Calculated properties

crystal	symmetry	theory	remark	result	lab value
cubic YNb	Pm3̄m, #221	PBEsol	doubtful	density of states at the Fermi level 1.944 states/eV per atom	-
alpha-Si₃N₄	-	PBEsol	-	mean electron mass 0.69 electron masses	Si3N4 (amorphous): electron mass 0.5 m_e (film, approximate value)